{"compound": "Be₂ZnSSe₂", "space_group": "Cmc2₁", "method": "HSE", "calculated minimum vertical band gap [eV]": 4.433}
{"compound": "Cd3Zn3Se5Te", "space_group": "P3m1", "system": "+1.6% biaxial strain in the (0001) plane", "method": "GGA-PBEsol", "calculated minimum vertical band gap [eV]": 0.405}
{"compound": "Mg₅HgS₄Se₂", "space_group": "P3m1", "method": "HSE", "calculated minimum vertical band gap [eV]": 2.237}
{"compound": "CsNa₂AsO₄", "space_group": "I4̄2m", "method": "r²SCAN", "calculated minimum vertical band gap [eV]": 4.093}
{"compound": "C₅₂H₃₂N₆", "space_group": "P1̄", "method": "LDA", "calculated minimum vertical band gap [eV]": 1.413}
{"compound": "K2NiF4-type Ca2GeO4", "space_group": "I4/mmm", "system": "+0.5% uniaxial strain along [110]", "method": "LC-ωPBE", "calculated minimum vertical band gap [eV]": 11.25}
{"compound": "In₆AlSb₇", "space_group": "R3m", "system": "+1% strain applied along the [0001] axis", "method": "r²SCAN", "calculated minimum vertical band gap [eV]": 0.153}
{"compound": "A-La₂O₃", "system": "shear strain of +3% between the [11̄00] and [0001] directions", "method": "DD-r²SCANH", "calculated minimum vertical band gap [eV]": 6.173, "experiment": "La2O3 (C-form, Ia-3): optical gap = 5.6 eV (film, onset of strong absorption, UV absorption edge)"}
{"compound": "ZrTeHI", "space_group": "R3m", "method": "HISS", "calculated minimum vertical band gap [eV]": 2.627, "hole eff. mass (directional harmonic avg.) [m_0]": 0.562}
{"compound": "Ge₃SSe₅", "space_group": "P31m", "method": "HSEsol", "calculated minimum vertical band gap [eV]": 0.975}
{"compound": "NaScRuH6", "space_group": "F-43m", "system": "on the lattice of NaLaRuH6", "method": "GGA-PBEsol", "calculated minimum vertical band gap [eV]": 2.097}
{"compound": "CsKHgPb", "space_group": "Ama2", "method": "HSE", "calculated minimum vertical band gap [eV]": 0.809}